Calculated properties

orthorhombic TaSeF3 (Cmc2_1)
functional: HSE06
calculated direct gap E_g^dir: 2.94 eV

RbAuTe (Pmma)
functional: HSE06
calculated direct gap E_g^dir: 1.96 eV

monoclinic AgI (Pc)
functional: HSE06
calculated direct gap E_g^dir: 2.02 eV
experimental value: AgI (wurtzite, P63mc): band gap 2.8 eV (300 K)

monoclinic Na4LiSc3F14 (C2/m)
functional: r²SCAN
calculated direct gap E_g^dir: 6.86 eV